Calculated properties

MoN (molybdenum mononitride) [Pnma], Bᵢ diffusion, at rest B takes a site of N and pushes that atom out, at the highest saddle for diffusion in three dimensions, B next to 2 N / r2SCAN / energy ħω of the lower of the two B modes transverse to the diffusion path (frozen lattice): 78 meV / energy ħω of the higher of the two B modes transverse to the diffusion path (frozen lattice): 109 meV
NbSi₂ (niobium disilicide) [P6₂22], B trapped at a vacancy of Nb, B next to 4 Si / r2SCAN / B LVM energy (lowest of 3 modes, fixed host): 66 meV / energy quantum of the second-highest of the three localised boron vibrations with the host held fixed: 78 meV / energy of the highest of the three local vibrational modes of B in a frozen host lattice: 84 meV